{"compound": "HfZrGe2O8", "space_group": "I-4m2, tetragonal", "system": "ε_biax = +1.6% in the (100) plane", "method": "r2SCAN", "lowest optical-branch frequency at the BZ center (negative for an imaginary mode) [cm⁻¹]": 130.2, "mean phonon thermal conductivity κph at a temperature of 300 K [W m⁻¹ K⁻¹]": 8.871, "phonon thermal conductivity perpendicular to the c-axis at 300 K [W m⁻¹ K⁻¹]": 8.618, "c-axis κ_lat at 300 K [W m⁻¹ K⁻¹]": 9.377, "average κL at 300 K (isotopically pure) [W m⁻¹ K⁻¹]": 8.940}
{"compound": "Mg3Ag2In", "space_group": "P4/mmm", "method": "PBEsol", "B0 [GPa]": 61}